* In2PTe (P4/mmm): PET-OMAD-S (machine-learned potential) (remark: doubtful: the cell and its end members may not have kept one structure) alloy formation enthalpy from the Fm-3m parent compounds InTe and InP 104.7 meV per atom